{"formula": "PbSe2", "sg": "I4/mcm, no. 140", "xc": "r2SCAN+rVV10", "B0 [GPa]": 54}
{"formula": "GdFe2Si2", "sg": "I4/mmm", "xc": "r2SCAN meta-GGA", "B0 [GPa]": 126}
{"formula": "PbNb6Te8", "sg": "P-3, no. 147", "xc": "r2SCAN meta-GGA", "B0 [GPa]": 73}
{"formula": "NiAs-type MnSe", "sg": "P63/mmc, no. 194", "xc": "r2SCAN meta-GGA", "B0 [GPa]": 70}
{"formula": "ZrMoN2", "sg": "Pnma, no. 62", "xc": "r2SCAN meta-GGA", "B0 [GPa]": 292}
{"formula": "Sc2IrIn", "sg": "P4/mmm", "xc": "r2SCAN meta-GGA", "B0 [GPa]": 100}
{"formula": "ζ-Mn2N", "xc": "r2SCAN meta-GGA", "B0 [GPa]": 111}
{"formula": "Mg2ZrSn", "sg": "P4/mmm, no. 123", "xc": "r2SCAN+rVV10", "B0 [GPa]": 75}
{"formula": "BiTa7O19", "sg": "P-6c2, no. 188", "xc": "r2SCAN meta-GGA", "B0 [GPa]": 200}
{"formula": "Rb2HgSnTe4", "sg": "I-42m, no. 121", "xc": "r2SCAN meta-GGA", "B0 [GPa]": 17}
{"formula": "B2 FeRh", "sg": "Pm-3m", "xc": "r2SCAN meta-GGA", "B0 [GPa]": 216}
{"formula": "Ba2YInSe5", "sg": "Cmc21, no. 36", "xc": "r2SCAN meta-GGA", "B0 [GPa]": 37}
{"formula": "CrB-type ScGa", "xc": "r2SCAN meta-GGA", "B0 [GPa]": 83}
{"formula": "Na6TeO6", "sg": "R-3, no. 148", "xc": "r2SCAN meta-GGA", "B0 [GPa]": 46}
{"formula": "Li3Ni5O10", "sg": "P1", "xc": "r2SCAN+U", "B0 [GPa]": 110}
{"formula": "ScAsS", "sg": "Pnma", "xc": "r2SCAN meta-GGA", "B0 [GPa]": 96}
{"formula": "Ca2In2S5", "sg": "P-3m1, no. 164", "xc": "r2SCAN+rVV10", "B0 [GPa]": 43}
{"formula": "monoclinic Ni3Se4", "xc": "r2SCAN meta-GGA", "B0 [GPa]": 82}
{"formula": "Zn4SeS3", "sg": "R3m, no. 160", "xc": "r2SCAN+rVV10", "B0 [GPa]": 78}
{"formula": "Pt4Au5", "sg": "I4/mmm, no. 139", "xc": "r2SCAN meta-GGA", "B0 [GPa]": 202}
{"formula": "Ag3Al", "sg": "R3, no. 146", "xc": "r2SCAN meta-GGA", "B0 [GPa]": 107}
{"formula": "Y3NiGe3", "sg": "C2/m", "xc": "r2SCAN meta-GGA", "B0 [GPa]": 92}
{"formula": "Hf2Se", "sg": "P-3m1, no. 164", "xc": "r2SCAN meta-GGA", "B0 [GPa]": 121}
{"formula": "Hf2Pd3Cu", "sg": "P4mm", "xc": "r2SCAN meta-GGA", "B0 [GPa]": 168}